Computed values

mBEEF run on Ag2AsS3 (Cm), tellurium-for-sulfur substitution (TeS) (next to 2 Ag and 2 As), 1 in 15 (remark: doubtful: it includes the strain energy of another functional's geometry) finished: substitution energy = -0.04 eV
HSE06 hybrid DFT run on enargite Cu3AsS4, zinc-for-arsenic substitution (ZnAs), 1 in 4 finished: substitution energy = 0.89 eV
BEEF-vdW run on Rb2MnF5 (P4/mmm), germanium-for-manganese substitution (GeMn), 1 in 4 (remark: doubtful: it includes the strain energy of another functional's geometry) finished: substitution energy = 0.90 eV
DFT (PBEsol) run on rock-salt SnTe (Fm-3m), platinum-for-tin substitution (PtSn), 1 in 16 (remark: doubtful) finished: substitution energy = 1.28 eV